First-principles data

Compound	Space group	Case	Functional	Remark	CBM effective mass [m0]
Nb₂Ca₂O₇	C2/m, monoclinic	+2% biaxial strain in the (001) plane	DFT-PBEsol	doubtful	2.11
W3Se3S2Te	Cm	-	rev-vdW-DF2	-	0.59
PbSrPBr	R3m	+1% uniaxial strain along [1-100]	rev-vdW-DF2	-	0.27
Cd₆S₅Te	R3, rhombohedral	-	DFT-r2SCAN	-	0.14
GaMgSiN₃	Cc, monoclinic	+2% biaxial strain in the (001) plane	DFT-HSE06	-	0.31
tetragonal VLaO₄	I4₁/amd, tetragonal	+2% uniaxial strain along [100]	TPSS	-	1.26
C₅FeO₅	C2/c, monoclinic	+2% biaxial strain in the (001) plane	r2SCAN+rVV10	-	3.73
HgCaBaP₂	Cmc2₁, orthorhombic	-	GLLB-SC	-	0.21